compound; symmetry; case; method; remark; result
ZnTe; P6422; +2.4% biaxial strain in the (11-20) plane, other dimensions held; GGA-PBEsol; -; lowest zone-centre optic mode frequency (negative when imaginary) 51.12 1/cm
Y₂PTe; C2/m; -; LDA; -; density of states N(E) averaged over approximately EF ± 0.4 eV 0.367 states/eV per atom
Al₂In₂PAs₃; C2/m; -; GGA-PBEsol; -; lowest zone-centre optic mode frequency (negative when imaginary) 61.47 1/cm
Li₂CdThTe₄; P2/m; -; PET-MAD-S 1.6 (machine-learned potential); -; atomic volume 29 A^3/atom
KNaLiAlH₆; F4̄3m; -; SevenNet-l3i5 (machine-learned potential); -; Debye temperature from elastic wave velocities 513.3 K
TiAgF6; P-1; -; GGA-PBEsol; without LO-TO splitting; maximum zone-center phonon frequency (no LO-TO splitting) 618 1/cm
Mg3STe2; Imm2; -; r2SCAN+rVV10; -; atomic volume 29 A^3/atom
Ge₃S₂Se; Cmcm; -; r²SCAN; -; "density 4.661 g/cm3; ⟨dNN⟩ 2.474 Å; a-axis length 5.508 Å; cell parameter along the b axis 16.87 Å; c 5.536 Å; avg. NN distance at the Ge site (6 neighbors) 2.786 Å"